First-principles data

ordered Y$_{2}$S$_{0.5}$Te$_{2.5}$ (space group C2/m, #12) by BEEF-vdW (remark: doubtful: it includes the strain energy of another functional's geometry) → enthalpy of formation -1.43 eV per atom
MgP$_{2}$O$_{6}$ (space group P$\bar{3}$1m, #162) by PBEsol+D3(BJ) (remark: doubtful: it includes the strain energy of another functional's geometry) → enthalpy of formation -2.36 eV per atom
RuCu$_{2}$ (space group P$\bar{3}$m1, #164) by HSE06 (remark: doubtful: it includes the strain energy of another functional's geometry) → enthalpy of formation 0.24 eV per atom
MgPd$_{6}$In (space group P4/mmm, #123) by GGA-PBEsol → enthalpy of formation -0.44 eV per atom
CoPd$_{5}$Si$_{3}$ (space group I$\bar{4}$m2, #119) by HSE06 → enthalpy of formation -0.61 eV per atom
MgAs$_{2}$ (space group Cmce, #64) by GGA-PBEsol → enthalpy of formation -0.28 eV per atom
C$_{8}$H$_{7}$NSe$_{2}$ (space group P2$_{1}$, #4) by r2SCAN+D3(BJ) → enthalpy of formation 0.05 eV per atom
TiCo$_{5}$Al$_{4}$ (space group P4/mmm, #123) by r²SCAN (remark: doubtful: it includes the strain energy of another functional's geometry) → enthalpy of formation -0.53 eV per atom
La$_{2}$FeCoO$_{6}$ (space group R$\bar{3}$, #148) by r²SCAN → enthalpy of formation -2.74 eV per atom
MnFe2PtNi2 (space group P4mm) by GGA-PBEsol (remark: doubtful) → enthalpy of formation -0.05 eV per atom
NbVSi$_{3}$C$_{5}$ (space group P3m1, #156) by vdW-DF-C09 (remark: doubtful: it includes the strain energy of another functional's geometry) → enthalpy of formation -0.02 eV per atom
WPtS$_{3}$Se (space group Pm, #6) by LDA (remark: doubtful: it includes the strain energy of another functional's geometry) → enthalpy of formation -0.44 eV per atom
C$_{6}$H$_{9}$N$_{3}$S$_{2}$ (space group P2$_{1}$, #4) by LDA (remark: doubtful: it includes the strain energy of another functional's geometry) → enthalpy of formation -0.21 eV per atom
Ag$_{2}$HgGeSe$_{2}$Te$_{2}$ (space group P1, #1) by PET-OMAD-S (machine-learned potential) → enthalpy of formation -0.06 eV per atom
Mn$_{7}$Co (space group R$\bar{3}$m, #166) by HSE06 → enthalpy of formation 0.19 eV per atom
LiZnAs (space group P6$_{3}$mc, #186) by GGA-PBEsol → enthalpy of formation -0.49 eV per atom
ordered HfTe$_{0.75}$Se$_{1.25}$ (space group Pm, #6) by GGA-PBEsol → enthalpy of formation -1.06 eV per atom
Hf$_{2}$WPt (space group P4/mmm, #123) by LDA → enthalpy of formation -0.55 eV per atom
PbGa$_{2}$Se$_{2}$Te$_{2}$ (space group Cccm, #66) by WC → enthalpy of formation -0.42 eV per atom
ordered Mg$_{0.4}$Hg$_{0.6}$Se (space group I$\bar{4}$m2, #119) by PET-MAD-S 1.6 (machine-learned potential) → enthalpy of formation -0.73 eV per atom
TaZrTi$_{2}$O$_{8}$ (space group P422, #89) by GGA-PBEsol → enthalpy of formation -3.10 eV per atom
HfSn$_{3}$S$_{6}$Se$_{2}$ (space group P3m1, #156) by r2SCAN+D3(BJ) → enthalpy of formation -0.86 eV per atom
TiNb$_{2}$Si$_{2}$ (space group P4/mbm, #127) by r²SCAN → enthalpy of formation -0.82 eV per atom
MgZr$_{3}$As (space group Pm$\bar{3}$m, #221) by AM05 → enthalpy of formation -0.05 eV per atom